Calculated properties

| Crystal | Symmetry | System | Functional | Largest displacement of a host atom [Å] |
|---|---|---|---|---|
| hexagonal Zr₃Rh₂AuAl₃ | P6̄2m | neutral interstitial N, periodic cell with 27 atoms | DFT (r2SCAN) | 0.370 |